{"formula": "Zn2SnGeN4", "sg": "Pc", "xc": "r²SCAN", "hole mass (harmonic mean over directions) [m_e]": 0.429, "highest zone-centre vibration of the computed cell [cm⁻¹]": 731.6, "energy of mixing from ZnGeN2 and ZnSnN2 in the Pna21 structure [meV/atom]": 4.615}
{"formula": "trigonal HgHfSe₂", "sg": "No. 156", "xc": "r²SCAN", "hole mass (harmonic mean over directions) [m_e]": 0.883}
{"formula": "Ca2SrHf2O7", "sg": "I4/mmm", "xc": "r²SCAN", "hole mass (harmonic mean over directions) [m_e]": 1.411}
{"formula": "rhombohedral TaLiN₂", "sg": "No. 166", "xc": "r²SCAN", "remark": "doubtful", "hole mass (harmonic mean over directions) [m_e]": 0.795}
{"formula": "triclinic TiCu₂BaTe₃Se", "sg": "No. 1", "xc": "r2SCAN+D3(BJ)-ATM", "hole mass (harmonic mean over directions) [m_e]": 0.423}
{"formula": "monoclinic ordered PbZnS₁.₅Te₀.₅", "sg": "No. 6", "xc": "r²SCAN", "hole mass (harmonic mean over directions) [m_e]": 0.811}
{"formula": "MgCdSn2As4", "sg": "I-4", "xc": "HLE16", "hole mass (harmonic mean over directions) [m_e]": 0.141}
{"formula": "trigonal SnAgRbCl₆", "sg": "No. 149", "xc": "PBEsol+SOC", "remark": "doubtful", "hole mass (harmonic mean over directions) [m_e]": 4.131}
{"formula": "hexagonal PbCd₂S₃", "sg": "No. 186", "xc": "GGA-PBEsol", "remark": "doubtful", "hole mass (harmonic mean over directions) [m_e]": 0.780}
{"formula": "orthorhombic InCd₂AgSe₂S₂", "sg": "No. 42", "xc": "GGA-PBEsol", "remark": "doubtful: the gap is so narrow that the bands may be inverted", "hole mass (harmonic mean over directions) [m_e]": 0.262}
{"formula": "monoclinic InScCl₄Br₂", "sg": "No. 5", "xc": "r²SCAN", "remark": "doubtful", "hole mass (harmonic mean over directions) [m_e]": 2.703}
{"formula": "hexagonal ScFrTe₂", "sg": "No. 194", "xc": "GGA-PBEsol", "hole mass (harmonic mean over directions) [m_e]": 0.329, "shear modulus (Hill average) [GPa]": 18.29, "Young's modulus (Hill average) [GPa]": 46.09, "elastic constant C11 [GPa]": 50.38, "elastic constant C12 [GPa]": 19.86}
{"formula": "monoclinic BiMg₃ClI₂", "sg": "No. 6", "xc": "r2SCAN+D4+SOC", "hole mass (harmonic mean over directions) [m_e]": 0.345}
{"formula": "Zr3S2Se4", "sg": "P3m1", "xc": "r2SCAN+D3(BJ)", "hole mass (harmonic mean over directions) [m_e]": 0.295}
{"formula": "orthorhombic PdP₂S₆", "sg": "No. 53", "xc": "r²SCAN", "hole mass (harmonic mean over directions) [m_e]": 0.872, "highest zone-centre vibration of the computed cell [cm⁻¹]": 617.6}
{"formula": "Ba4Po3Te", "sg": "Pm-3m", "xc": "r²SCAN", "hole mass (harmonic mean over directions) [m_e]": 0.362, "highest zone-centre vibration of the computed cell [cm⁻¹]": 91.33, "energy of mixing from BaPo and BaTe in the Fm-3m structure [meV/atom]": 2.873}
{"formula": "orthorhombic Sc₂MgO₄", "sg": "No. 64", "xc": "HSE", "remark": "doubtful", "hole mass (harmonic mean over directions) [m_e]": 1.959}
{"formula": "B5P2AsBiSb", "sg": "P1", "xc": "GGA-PBEsol", "hole mass (harmonic mean over directions) [m_e]": 0.307, "shear modulus (Hill average) [GPa]": 113.7, "Young's modulus (Hill average) [GPa]": 264.1, "highest zone-centre vibration of the computed cell [cm⁻¹]": 739.8, "energy of mixing from B5P2AsSb2 and B5P2AsBi2 in the C2 structure [meV/atom]": 0.681, "Poisson's ratio (Hill average)": 0.161}
{"formula": "rhombohedral TlSbF₆ (thallium hexafluoroantimonate)", "sg": "No. 148", "xc": "DFT-LDA", "hole mass (harmonic mean over directions) [m_e]": 3.985}
{"formula": "orthorhombic TiAgCuFr₂S₄", "sg": "No. 21", "xc": "r2SCAN+D3(BJ)-ATM", "hole mass (harmonic mean over directions) [m_e]": 0.999}
{"formula": "monoclinic ordered Zr₀.₅Ti₀.₅O₂Br₂", "sg": "No. 5", "xc": "rVV10", "hole mass (harmonic mean over directions) [m_e]": 1.337, "shear modulus (Hill average) [GPa]": 7.43, "Young's modulus (Hill average) [GPa]": 19.76, "Poisson's ratio (Hill average)": 0.330}
{"formula": "hexagonal ordered Ba₀.₂₅Ca₀.₇₅O", "sg": "No. 194", "xc": "EV93", "hole mass (harmonic mean over directions) [m_e]": 0.762}
{"formula": "monoclinic CrCoCu₂O₄", "sg": "No. 12", "xc": "HISS", "remark": "doubtful", "hole mass (harmonic mean over directions) [m_e]": 5.654}
{"formula": "tetragonal ordered Ga₀.₂₅Al₀.₇₅P₀.₅Sb₀.₅", "sg": "No. 115", "xc": "r2SCAN+D4+SOC", "hole mass (harmonic mean over directions) [m_e]": 0.228}